Computed values

Crystal; System; Method; Remark; per-cell infrared absorption intensity for light polarized normal to the surface [km/mol]
low-cristobalite SiO2(101) (single-silanol coverage: 4.9 nm⁻²); "band of the bend of OH bonded to Si (mixed with the Si-O stretch of OH bonded to Si; motion of the slab's own bonds; the lower in wavenumber of 2 such; 3 modes per cell) at the reacting site after the step B-O-H* + HfCl4 → B-O-HfCl3* + HCl (earlier: BCl3 binds at O-H and loses Cl as HCl, then H2O replaces the grafted group's Cl with OH, releasing HCl (twice)), 1.6 nm² cell"; r2SCAN+rVV10; "not checked against measurements; the product may have lower forms"; 230